Calculated properties

SevenNet-0 (machine-learned potential) run on Au4CaMg [F-43m] (remark: without LO-TO splitting) finished: highest phonon wavenumber at q = 0 (without LO–TO splitting) = 189 cm-1
mBEEF run on Br6K2V [Fm-3m], spins alternating (111) planes finished: magnetic moment per atom = 0.00 μB per atom
GAM run on C3S2 [Cmce] finished: theoretical direct gap Eg,dir = 2.195 eV
HSE06 hybrid DFT run on ordered GaP0.5As0.5 [Cm], +1% biaxial strain in the (010) plane finished: theoretical bandgap = 1.84 eV [measured: unstrained GaP0.5As0.5 (alloy, F-43m): band gap 2.05 eV]